HCl-covered Si(100), 1.7 molecules/nm² adsorbed on the clean p(2×2) buckled-dimer reconstruction, reaction HCl(g) → HCl(surface, split or whole), 1.18 nm^2 surface supercell
functional: rev-vdW-DF2//r²SCAN+rVV10
remark: r2SCAN+rVV10 missed its lab check on metals
avg. reaction energy, zero to current coverage: -2.69 eV
incremental reaction energy, averaged from 0.8 per nm² up to this coverage: -2.73 eV

initially bare Cu(110), after adsorbing 2.8 I per nm², reaction HI(g) → I(surface) + 1/2 H2(g), 0.72 nm² cell
functional: RPBE//r²SCAN+rVV10
remark: r2SCAN+rVV10 missed its lab check
avg. reaction energy, zero to current coverage: -1.40 eV